Simulation summary

Fe2GaAs (P2_1, monoclinic), +2% biaxial strain parallel to (001), zero out-of-plane strain
functional: LDA
density of states within about 0.2 eV of the Fermi energy: 1.175 states/eV per atom
E_strain: 12.08 meV atom⁻¹
mean in-plane normal stress in the tension-positive convention: 7.867 GPa